## theta-aluminum oxide, V<sub>Al</sub>–N<sub>O</sub>, charge -3, spin 1/2, on the Al site with 4 O at a mean 1.77 Å and the O site with 3 Al at a mean 1.83 Å, about Cs symmetry, nucleus: Al with 5 O at 1.87 to 2.06 Å and 1 N at 1.92 Å, 1.92 Å from the atom with the most spin, mean of 2 alike
HSE results
remark: the isotropic part lacks core polarization
principal ²⁷Al hyperfine coupling of smallest magnitude: -25.2 MHz
aluminum-27 A-tensor principal value ranked second by magnitude: -31.8 MHz
largest-magnitude principal value of the ²⁷Al hyperfine tensor: -32.2 MHz

## w-aluminum nitride, N<sub>i</sub>–Zr<sub>Al</sub>, charge +1, spin 1/2, about C1 symmetry, nucleus: Al with 4 N at 1.85 to 1.87 Å, 2.7 Å from the atom with the most spin
HSE results
remark: the isotropic part lacks core polarization
principal ²⁷Al hyperfine coupling of smallest magnitude: 53.4 MHz
aluminum-27 A-tensor principal value ranked second by magnitude: 53.6 MHz
largest-magnitude principal value of the ²⁷Al hyperfine tensor: 76.0 MHz